Computed values

formula; functional; remark; result
interface between Ir(111) and PbWO4(101) (scheelite structure); r²SCAN+rVV10 with HSE06 band edges; -; electron barrier 2.29 eV
rhombohedral CaPdF6(01-12) with a tetragonal YPO4(110) overlayer; r²SCAN+rVV10 with HSE06 band edges; -; "valence offset (film less substrate) 1.23 eV; conduction offset (film less substrate) 4.67 eV"
monoclinic NbSb2(10-1)/trirutile-type Bi2MgO6(101) stack; r²SCAN+rVV10; -; "shortest distance across 1.79 Å; interface dipole -1.65 eV"
C2/c Ta2O5(100) on R-3m AgScO2(0001); r²SCAN+rVV10; -; "work of separation 0.78 J/m²; shortest distance across 2.16 Å; interface dipole 0.36 eV"
PdSi/AlGaN2(10-10); r²SCAN with HSE06 band edges; this method failed its lab check; "electron barrier 1.57 eV; hole barrier 2.61 eV"
P4/mbm YB4(001) on I4/mmm Ca4Sb2O(001); r²SCAN+rVV10; -; "shortest distance across 2.33 Å; interface dipole -0.99 eV"
La0.5Bi0.5AlO3/La0.5Y0.5AlO3 interface, coherently strained to (001)-oriented La0.5Y0.5AlO3; a dielectric-dependent hybrid + SOC; this method failed a lab check: barrier for electrons; electron barrier from the first layer into the second 2.457 eV
hexagonal Li3P(10-10) contacted by tetragonal Mo2N(100); r²SCAN+rVV10 with HSE06 band edges; this method failed a lab check: a barrier's change between two metals on one substrate; "electron barrier -0.27 eV; hole barrier 1.56 eV"